PBEsol (partly with r2SCAN force constants) + T-matrix and Boltzmann transport gives an interstitial copper atom in rock-salt magnesia (charge +2, 1 unpaired electron, no free-carrier scattering, 1e20 defects/cm³) (remark: the same calculation in r2SCAN missed its lab check on dopants that give free carriers; the defect's scattering is probably a little low; leaves out scattering by the defect's spin or reorientation; may not be converged in the phonon mesh; rough, as an atom is too loosely held to be harmonic; sensitive to a small gap between the defect's levels) a relative decrease in lattice thermal conductivity κL at 300 K of 45 % and an excess thermal resistivity at 300 K of 15 m K/kW.
r2SCAN + T-matrix and Boltzmann transport gives an interstitial copper atom in rutile stannic oxide in P4_2/mnm, #136 (charge +2, 1 unpaired electron, no free-carrier scattering, 1e20 defects/cm³, averaged over directions) (remark: this method missed its lab check on dopants that give free carriers; the defect's scattering is probably a little low; leaves out scattering by the defect's spin or reorientation) a relative decrease in lattice thermal conductivity κL at 300 K of 37 % and an excess thermal resistivity at 300 K of 12 m K/kW.
HSE06 (partly with r2SCAN force constants) + T-matrix and Boltzmann transport predicts that an interstitial aluminum atom in zinc-blende indium(III) phosphide (charge +2, 1 unpaired electron, no free-carrier scattering, 1e20 defects/cm³) (remark: the same calculation in r2SCAN missed its lab check on dopants that give free carriers; the defect's scattering is probably a little low; leaves out scattering by the defect's spin or reorientation) has a relative decrease in lattice thermal conductivity κL at 300 K of 59 % and an excess thermal resistivity at 300 K of 20 m K/kW.
HSE06 (partly with r2SCAN force constants) + T-matrix and Boltzmann transport gives selenium replacing oxygen in alpha-aluminium oxide (charge +4, Se relaxed off the site, like an interstitial beside a vacancy, no free-carrier scattering, 1e20 defects/cm³, averaged over directions) (remark: the same calculation in r2SCAN missed its lab check on dopants that give free carriers; the defect's scattering is probably a little low) a relative decrease in lattice thermal conductivity κL at 300 K of 41 % and an excess thermal resistivity at 300 K of 19 m K/kW.
r2SCAN + T-matrix and Boltzmann transport gives Mn on Ga's site in ZnInGaO4 in R3m (ordered model, neutral, 4 unpaired electrons, 1e20 defects/cm³, averaged over directions) (remark: this method missed its lab check; leaves out scattering by the defect's spin or reorientation; the real, disordered material conducts heat much less well; probably a little high, from the phonon mesh) a relative decrease in lattice thermal conductivity κL at 300 K of 2.8 % and an excess thermal resistivity at 300 K of 1.2 m K/kW.
HSE06 (partly with r2SCAN force constants) + T-matrix and Boltzmann transport gives an interstitial hydrogen atom in rutile germanium oxide in P4_2/mnm, #136 (charge +1, no free-carrier scattering, 1e20 defects/cm³, averaged over directions) (remark: the same calculation in r2SCAN missed its lab check on dopants that give free carriers; the defect's scattering is probably a little low) a relative decrease in lattice thermal conductivity κL at 300 K of 7.7 % and an excess thermal resistivity at 300 K of 1.6 m K/kW.
PBEsol (partly with r2SCAN force constants) + T-matrix and Boltzmann transport gives phosphorus replacing oxygen in bixbyite indium sesquioxide in Ia-3, #206 (charge +3, P relaxed off the site, like an interstitial beside a vacancy, no free-carrier scattering, 1e20 defects/cm³) (remark: the same calculation in r2SCAN missed its lab check on dopants that give free carriers; the defect's scattering is probably a little low) a relative decrease in lattice thermal conductivity κL at 300 K of 49 % and an excess thermal resistivity at 300 K of 75 m K/kW.